First-principles data

- zinc-blende GaAs [F-43m], Ga on As's site next to Mg on Ga's site, charge +3, atom: Mg with 3 As at 2.74 Å and 6 Ga at 2.77 to 3.26 Å, part of the defect: r²SCAN ΔSCF (remark: such values missed their lab check, which had only other elements; one k-point can split like atoms by about 0.3 eV; the frozen core may make Mg's shifts 10 to 20% too large) core-level Mg 2p binding-energy shift (relative to Mg on Ga's site at charge -1) 2.18 eV, initial-state part of the Mg 2p shift (relative to Mg on Ga's site at charge -1) 2.39 eV, final-state (screening) part of the Mg 2p shift (relative to Mg on Ga's site at charge -1) -0.21 eV
- 4H-silicon carbide, (C_Si–Mg_Si) defect complex, 4H polytype, charge -2, on the Si site with 4 C at 1.88 to 1.89 Å, atom: Mg with 4 C at 2.08 to 2.12 Å, part of the defect: r²SCAN ΔSCF (remark: such values missed their lab check, which had only other elements; the frozen core may make Mg's shifts 10 to 20% too large) core-level Mg 2p binding-energy shift (relative to Mg on Si's site at charge -2) 0.04 eV, initial-state part of the Mg 2p shift (relative to Mg on Si's site at charge -2) 0.05 eV, final-state (screening) part of the Mg 2p shift (relative to Mg on Si's site at charge -2) -0.01 eV